Simulation summary

MnIr5 in P2/m; DFT-PBEsol; resistivity ρ_a at room temperature: 12 micro-ohm cm; resistivity ρ_b at room temperature: 10 micro-ohm cm; resistivity ρ_c at room temperature: 21 micro-ohm cm